Calculated properties

formula; symmetry; system; method; remark; result
Mg4Pd2Ag3; P-3m1, trigonal; (10-10) surface, thickness t = 15.6 Å; r2SCAN+D3(BJ)-ATM; -; specific surface energy 1.40 J m⁻²
Ag2NiO2; R-3m, rhombohedral; -; r²SCAN; -; "DOS near E_F (about ±0.4 eV) 0.362 states/eV per atom; max. atomic spin moment m_s 0.820 Bohr magnetons"
Ni3AlAg2Cu9; Cm, monoclinic; -; HSE; doubtful: it includes the strain energy of another functional's geometry; formation energy from the elements 0.03 eV per atom
MgTa4Rh5; P4/mmm, tetragonal; -; SevenNet-l3i5 (machine-learned potential); -; volume per atom 16.2 Å^3/atom
Na2MnTiS4; P2/m; Ag substituting for Mn, 1 in 4; v2-sregTM; -; "DOS near E_F (about ±0.4 eV) 0.311 states/eV per atom; spin polarization P close to the Fermi level 12.69 %; net magnetic moment of the simulation cell (spin only) 4.533 Bohr magnetons; max. atomic spin moment m_s 4.127 Bohr magnetons"
ZrAu2; I4/mmm, tetragonal; (100) surface, thickness t = 8.9 Å; HISS; -; DOS near E_F (about ±0.2 eV) 0.396 states/eV per atom
scheelite-type BaWO4; I41/a; Pb substituting for W, 25% Pb; HSE; -; "calculated max. energy gap near E_F 1.704 eV; calculated HOMO-LUMO gap 1.363 eV; net magnetic moment of the simulation cell (spin only) 2 Bohr magnetons; max. atomic spin moment m_s 0.794 Bohr magnetons"
CaOBr; C2/m; sheet, 1 layer; rVV10; doubtful; electron effective mass m* 0.89 mₑ